First-principles data

When the reaction CHC* → CH* + C* on Rh(100) is calculated with rev-vdW-DF2 (remark: not checked against measurements), the reaction energy for separately adsorbed reactants and products is -0.84 eV.

We ran rev-vdW-DF2 on the dissociation of adsorbed MoOBr into adsorbed MoBr and O on Mo/Si-terminated tetragonal MoSi2(110) (remark: this method puts whole depositions too far uphill) and found that its reaction energy for separately adsorbed reactants and products is 0.79 eV.

When the reaction CH3OH* → CH3* + OH* on Ru(0001) precovered with 5.9 CO per nm² (1.02 nm² cell) is calculated with rev-vdW-DF2 (remark: not checked against measurements), the reaction energy for separately adsorbed reactants and products is -0.75 eV.

We ran r2SCAN+rVV10//rev-vdW-DF2 on the reaction Ni(dmap)2* + H* → Ni(dmap)* + Hdmap* on Al-terminated Ni2Al3(10-11) (Hdmap: 1-dimethylamino-2-propanol, dmap: 1-dimethylamino-2-propoxide) (remark: this method puts whole depositions too far uphill) and found that its reaction energy for separately adsorbed reactants and products is 0.94 eV.